{"compound": "LuIr2Si2", "space_group": "P4/nmm", "method": "r2SCAN meta-GGA", "net magnetization [μ_B/atom]": 0.00}
{"compound": "C15 MgZn2", "system": "wavelength: 250, thickness: 10", "method": "PBEsol, from the optical spectrum", "conduction-electron plasma energy [eV]": 6.36}